formula; space group; system; functional; remark; result
rutile SnO2; P42/mnm; Rh on Sn's site, charge 0, spin 1/2, about D2h symmetry, nucleus: Sn with 6 O at 2.06 to 2.07 Å, 3.7 Å from the atom with the most spin, mean of 4 alike; r2SCAN on HSE06 geometries; -; Voronoi spin population of the atom 0.000 electrons
a-In-Ga-O (cation ratio In:Ga = 2:1); -; In atom (bonded to 6 O at 2.06 to 2.30 Å) (the higher in coupling of 2 such), quenched, defect-free, sample ID 7; HSE06 on r2SCAN geometries; "such values missed their lab check, which had only other elements; a learned potential made the glass"; ¹¹⁵In NMR quadrupolar coupling parameter C_Q -190 MHz
non-crystalline In–Ga–Zn oxide with [In]:[Ga]:[Zn] = 10:1:1; -; "O atom (neighbours In at 2.07 Å (which has 4 O), In at 2.14 Å (5 O), In at 2.17 Å (5 O); 2.42 Å from the defect) at an O vacancy (charge 0; the missing O was bonded to 4 In; nearest metals In at 1.8 Å, In at 2.0 Å, In at 2.4 Å, In at 2.7 Å and In at 3.9 Å)"; LAK with a full core hole on r2SCAN geometries; "such values missed their lab check; a learned potential made the glass"; "shift in the O K-edge absorption threshold with respect to the same atom without the defect -0.40 eV; O K-edge XAS centroid shift vs. the same atom in the defect-free structure -0.24 eV"
a-In-Zn-O (cation ratio In:Zn = 1:2); -; "O atom (of a hydroxyl; neighbours Zn at 2.07 Å (which has 4 O), In at 2.16 Å (5 O), In at 2.20 Å (6 O); H at 0.966 Å; 0.97 Å from the defect) at interstitial H (charge +1; as a hydroxyl; nearest metals Zn at 2.5 Å, Zn at 2.6 Å, In at 2.6 Å, In at 2.6 Å and Zn at 2.8 Å), 1 eV smearing, energy calibration from the experimental ZnO peak position"; LAK with a full core hole on r2SCAN geometries; "not checked against measurements; a learned potential made the glass"; "O K-edge absorption cross section at the 1st of 2 peaks 1.09 Mb; absolute height of the 2nd of 2 peaks in the oxygen K-edge absorption spectrum 0.93 Mb"
a free-standing (100) film of 8 cation layers cut from tetragonal (P42/nmc) Hf0.5Zr0.5O2; -; indexed on a 3.6 × 3.6 × 5.2 Å cell, Hf and Zr in alternate planes, with 1 × (O replaced by 2 Cl) on each face per 37 Å² cell; r2SCAN+rVV10; not checked against measurements; "d_1,2 (cation layers numbered from the surface, mean of both surfaces) 1.544 Å; d_2,3 (cation layers numbered from the surface, mean of both surfaces) 1.938 Å; d_3,4 (cation layers numbered from the surface, mean of both surfaces) 1.740 Å; d_4,5 (cation layers numbered from the surface, mean of both surfaces) 1.825 Å"
wet-chemical oxidation of the Si-Si bond in the SiGe model cluster SiF₃-Si(SiH₃)₂GeH₃ by aqueous peracetic acid; -; stepwise oxidation mechanism, 3 additional explicit waters, etchant concentration 1 mol/L; B3LYP-D4/C-PCM; this method missed its lab check; free energy rise between the two structures that determine the ωB97M-V barrier (25 °C) 30.0 kJ mol⁻¹
hexafluoroacetylacetone (enol) adsorbed on bare monoclinic HfO2(001); -; associative (non-dissociative) adsorption at 0.95 nm⁻²; r2SCAN+rVV10; "the surface is metastable, as it has a lower form; at best metastable, as a reacted form is lower in r2SCAN+rVV10; a bond of the surface opens"; "deformation energy of the surface 3.43 eV; adsorbate contribution to the deformation energy 4.23 eV; E_int between the deformed adsorbate and surface -11.16 eV; E_ads,nl (nonlocal dispersion part of the adsorption energy) -0.75 eV"
a-Ga-Zn-O (cation ratio Ga:Zn = 1:1); -; "metal with a share of the trapped electrons at an O vacancy holding one H (charge -1; with two electrons trapped on metals)"; LAK on r2SCAN geometries; "such values missed their lab check; a learned potential made the glass; some sites may ionize in a larger cell; some sites aren't minima in HSE06; some sites include a lasting rearrangement of the glass"; "mean absolute ⁶⁷Zn quadrupolar coupling constant C_Q over 23 sites where that atom is Zn 28.7 MHz; minimum magnitude of the ⁶⁷Zn quadrupolar coupling constant C_Q over 23 sites where that atom is Zn 14.4 MHz; unsigned ⁶⁷Zn QCC (C_Q), max. over 23 Zn sites 54.0 MHz; ⁶⁷Zn C_Q magnitude std. dev. (1σ, 23 Zn sites) 10.6 MHz; mean absolute value of C_Q(Zn-67) over the 4 sites bonded to 2 O 45.0 MHz; mean absolute value of C_Q(Zn-67) over the 18 sites bonded to 3 O 24.5 MHz"
amorphous phase of Zn₂SiO₄; -; reaction Si-O + NH3 → Si-NH2 + H-O of one molecule with one Si-O bond, at the bond with the lowest TS energy found; r2SCAN+rVV10; "barely checked against measurements; a learned potential made the glass; probably about 0.2 eV too low, to judge by coupled cluster on molecules; the search is unsure in glasses with a metal; includes the molecule's move from another atom, where it may react more easily"; transition-state energy above the molecule's lowest state beside the bond 1.11 eV
a-In-Ga-O (cation ratio In:Ga = 3:1); -; "In atom (bonded to 6 O; 3.75 Å from the defect) at an O vacancy holding one H (charge -1; as H on metal; the missing O was bonded to 4 In; nearest metals In at 1.7 Å, In at 2.3 Å, In at 2.4 Å, In at 2.7 Å and In at 3.2 Å)"; r2SCAN meta-GGA; "not checked against measurements; a learned potential made the glass; it may ionize in a larger cell; metals trap two of the electrons, and in HSE06 such forms are almost never as stable as charge +1; without the cell's charged background, about 0.2 eV higher per unit of positive charge; with the core hole its sign may differ"; "In 1s binding energy shift in the initial-state approximation, relative to the In mean in the pristine film -0.31 eV; initial-state contribution to the In 1s binding energy shift, referenced to the same atom with no defect present 0.01 eV"
Ni₂Al₃; P3̄m1; Ni2Al3-type (D5₁₃), relaxed shear on (0001) along [1̄21̄0]; r2SCAN meta-GGA; the indices depend on the axes' setting, which may be turned 180° about c from the usual one; "Cauchy shear stress τ under 19.2% shear deformation 15.6 GPa; Cauchy shear stress τ under 20.1% shear deformation 15.5 GPa; Cauchy shear stress τ under 21% shear deformation 14.5 GPa"
Si; Fd-3m; interstitial S at the perfect 60° dislocation, Burgers vector 1/2⟨110⟩, line along ⟨110⟩, glide plane (111), core structure: glide set, with a 5/7 ring and its core atoms paired along the line, one defect per 15.4 Å of line; HSE06 on r2SCAN geometries; not checked against measurements; "most stable charge state at the dislocation core with the Fermi level at mid-gap 0.00 e; equilibrium charge state q in the bulk for EF = E_VBM + Eg/2 0.00 e"
cubic diamond (carbon); -; Cl_C defect, total magnetic moment 2 μB for q = +1 and 3 μB for q = 0; r2SCAN meta-GGA; "the spin is unsure; such energies were too low in their lab check"; "vertical PL energy, conduction band electron captured by the defect at q = +1 1.51 eV; optical ionization energy (vertical) for electron detrapping from charge 0 2.90 eV; Eem^vert (h⁺ capture, initial q = 0) 1.46 eV; vertical hole photoionization energy of the defect in charge state +1 2.85 eV"
non-crystalline In–Ga–Zn oxide with [In]:[Ga]:[Zn] = 3:2:1; -; O atom (neighbours Ga at 1.81 Å (which has 4 O), Ga at 1.85 Å (4 O), Zn at 1.96 Å (4 O)), sample 7, generated by quenching, no defect introduced, smeared by 1 eV, energy axis anchored to the peak position measured for ZnO; r2SCAN with a full core hole; "such values missed their lab check; a learned potential made the glass"; "photon energy at which the O K-edge absorption cross section first reaches 0.25 Mb 532.71 eV; O K-edge XAS intensity-weighted average energy (IWAE, 528–548 eV) 538.86 eV; X-ray absorption peak energy Ep (O K edge, 1st of 2 peaks) 536.6 eV; absorption peak position E_peak at the O K edge (peak 2 of 2) 544.5 eV"
Si-Si oxidation in SiH(SiH₃)F-SiH₃ (Si cluster model) by aqueous H₂O₂ + HF; -; 3 extra explicit H2O, preassociated etchant at 1 mol/L, multistep oxidation; r2SCAN-D4/SMD//B3LYP-D4; "this method missed its lab check; the change with temperature is unreliable"; decadic logarithm of the Eyring–Polanyi rate per bond in s⁻¹ at 80 °C with the pre-formed etchant complex at 1 mol dm⁻³ 4.5
deposition of solid W from gaseous W(CO)₆ and H₂O by W(CO)₆ + 6 H₂O → W + 6 CO₂ + 6 H₂, with all other species gaseous; -; -; rev-vdW-DF2; this method missed its lab check, putting depositions too far uphill; "electronic energy change of the reaction, ΔE 0.35 eV; free energy of reaction, ΔGr, at 200 °C and a partial pressure of 1 bar for each gas -2.95 eV; free energy of reaction, ΔGr, at 300 °C and a partial pressure of 1 bar for each gas -3.42 eV; free energy of reaction, ΔGr, at 400 °C and a partial pressure of 1 bar for each gas -3.91 eV"
platinum dialuminide; Fm3̄m; germanium diffusion via vacancies, substituting for Al, as a complex with a vacant Al site; r2SCAN meta-GGA; -; "germanium Bader net charge in the minimum-energy state 0.28 e; m_Ge, lowest-energy state 0 μB; ground-state relaxation volume -5.4 Å^3; d_min(Ge-Pt) in the lowest-energy configuration 2.54 Å; d_min(Ge-Al) in the lowest-energy configuration 2.94 Å"
F-43m phase of GaAs with Sc-for-Ga substitution at 6.25% of the Ga positions (doping level 1.4×10²¹ cm⁻³); -; periodic charge-neutral doping, pristine r2SCAN lattice constants, SOC not included; HSE06 on r2SCAN geometries; not checked against measurements; "number of free carriers per dopant atom in the host bands 0.00; theoretical band gap Eg of the undoped host 1.300 eV; theoretical Eg between filled and empty bands (doped supercell, sampled k-points) 1.591 eV"
amorphous SiO₂ slab bearing 4.1 OH per square nanometer of surface; -; "band of the Si-O stretch of O bonded to Mo and Si (mixed with the Si-O stretch of OH bonded to Si; 2 modes per cell) at the reacting site after the step O-H* + (O)2MoCl3* → (O)3MoCl2* + HCl (earlier: MoCl5 binds at O-H and loses Cl as HCl, then the grafted group loses Cl as HCl to another O-H), 1.5 nm² surface cell"; DFT (PBEsol); "not checked against measurements; one small patch, and a learned potential made the glass; the product may have lower forms"; IR intensity per cell with the field normal to the surface 78 km/mol
isolated Rh adatom at the A-type step (square microfacet) of Ag(111); -; -; transition-state theory on RPBE with r2SCAN+rVV10's prefactor; "the same calculation in r2SCAN+rVV10 missed its lab check on barriers; the adatom is metastable, as it's lower once it enters or rearranges the surface"; "terrace hopping rate per path at 25 °C 2.9e+10 s⁻¹; terrace hopping rate per path at 100 °C 6.3e+10 s⁻¹"
h-boron nitride; -; C_B-C_N complex, at the measured lattice, charge -1, spin 1/2, about C2v symmetry, nucleus: B with 3 N at 1.44 to 1.46 Å, 2.49 Å from the atom with the most spin, mean of 2 alike; PBEsol on HSE06 geometries; -; "¹¹B isotropic HFCC 2.08 MHz; ¹¹B anisotropic hyperfine constant b (A∥ = a + 2b) 2.20 MHz; e²qQ/h for ¹¹B 3.07 MHz; Voronoi spin population of the atom 0.035 electrons"
O_i in the interfacial region of SiO₂ on Si(110); -; 3.2 Å into the amorphous SiO2 from interface 1, bonded to 2 Si at charge 0, bonded to 1 H + 1 Si at charge -2, Fermi level at the VBM of Si, against O2 molecules; HISS; "one site in one model; its rebonding leaves an atom further out short of a bond; the defect moves or rebonds away from this site; not converged with the cell's size; not checked against measurements"; formation energy (q = -2) 1.30 eV
shorted metal-ferroelectric-metal structure of Pca2_1 ZrO₂(111) with Ru(0001) as top and bottom electrodes; -; 6 cation planes thick, hcp Ru strained to fit the film, abrupt single-domain model, polarization counted from cubic fluorite, with 1 O added for each outermost cation at its top interface, at the bottom electrode; RPBE on r2SCAN+rVV10 geometries; "the same calculation in r2SCAN+rVV10 missed its lab check; includes any change in the interface's bonding"; electron barrier with polarization pointing away from the electrode minus that with it pointing toward the electrode -0.27 eV
reaction Rh(MeCp)(chd)* → Rh(MeCp)* + chd* on Rh(111) precovered with 1.3 (MeCp) per nm²; -; 1.57 nm² cell, chd: 1,3-cyclohexadiene; RPBE//rev-vdW-DF2; "the barrier may be too high, as the path starts above the reactants' lowest state; the saddle is mainly another motion than the bond's breaking; the clean surface's value is doubtful"; transition-state destabilisation relative to the clean surface, both energies referenced to the gas (positive = less stable) 0.86 eV
amorphous In-Ga-Zn oxide (In:Ga:Zn = 1:1:4); -; "H atom (neighbours Zn at 1.64 Å (which has 3 O), Zn at 1.73 Å (4 O); nearest O at 2.68 and 2.73 Å) at an O vacancy with one H 2.2 Å away (charge 0; as H on metal; the missing O was bonded to 4 Zn; the metals nearest to the vacant site are Zn at 1.5 Å, Zn at 2.3 Å, Zn at 2.9 Å, Zn at 3.1 Å and Zn at 3.2 Å)"; r2SCAN meta-GGA; "a learned potential made the glass; it may ionize in a larger cell; this form is never the stable one in HSE06"; integrated s spin density within the atom's PAW sphere 0.006 electrons
a free-standing (111) film of 6 cation layers cut from monoclinic (P21/c) HfO2; -; bare, doped with 1 La for Hf and 1 interstitial H per 49 Å² cell, dopants in the outermost cation layer; one-shot HSE06 on r2SCAN+rVV10 orbitals and geometries; the same calculation in r2SCAN+rVV10 missed its lab check; segregation energy relative to the film center (negative if favorable) -2.940 eV per La
ZrF₄ (β polymorph), (100) surface; -; reaction Zr(OiPr)3* + F* + iPrOH(g) → Zr(OiPr)4* + HF(g) at a top Zr atom (originally bonded to 6 F), 1.54 nm² supercell; ωB97M-V//r2SCAN+rVV10; "not checked against measurements; a state may be metastable"; ΔE_rxn for the ligand-uptake step 0.36 eV
a-Ga-Zn-O (cation ratio Ga:Zn = 2:1); -; "O atom (bonded to 2 Ga and 1 Zn; 3.21 Å from the defect) at an O vacancy (charge +2; the missing O was bonded to 2 Ga and 1 Zn; nearest metals Ga at 2.1 Å, Zn at 2.1 Å, Ga at 2.5 Å, Zn at 2.8 Å and Ga at 3.1 Å)"; HSE06 on r2SCAN geometries; "such values missed their lab check; a learned potential made the glass; includes a lasting rearrangement of the glass"; nuclear quadrupole coupling constant C_Q of ¹⁷O 5.41 MHz
a-In-Ga-O (cation ratio In:Ga = 1:5); -; "Ga atom (bonded to 4 O; to 5 O without the defect; 2.26 Å from the defect) at an O vacancy holding two H (charge +2; as one H on metal and a hydroxyl; the missing O was bonded to 3 Ga; nearest metals Ga at 1.9 Å, Ga at 2.2 Å, Ga at 2.3 Å, In at 3.5 Å and Ga at 3.7 Å)"; HSE06 on r2SCAN geometries; "such values missed their lab check; a learned potential made the glass; the sign means little, as η is near 1"; ⁷¹Ga quadrupole coupling C_Q (eQV_zz/h) 19.5 MHz
added Ta atom in a-SiCN:H (H content 39 at.%); -; midgap Fermi level; DD-PBE0 on r2SCAN geometries; "not checked against measurements; the glass is a bond-switching model; no lower charge was tried"; preferred charge state 1 e
reaction Ti(CH3)2Cp2(g) + 12 H2(g) + 2 SiH4(g) → TiSi2(s) + 12 CH4(g); -; -; ωB97M(2) with measured sublimation enthalpies and rev-vdW-DF2's formation energy of the solid; the same calculation in ωB97M-V missed its lab check; ΔH_298K for the reaction -12.47 eV
AlN(10-10), with one F on each top Al and one H on each top N; -; "surface Al atom (bonded to 3 N, and to Cl of the adsorbate; 1.5 Å below the adsorbate-free surface's top heavy atom) beside reacted BCl3 (split into BCl2F (with F from the slab, with no bond to the surface) and Cl (on Al)), coverage 1.08 per nm²"; HSE06 ΔSCF on r2SCAN+rVV10 geometries; "its lab check passed, but had no case like this; other products may be lower"; Al 2p3/2 CLS relative to the substrate component 0.31 eV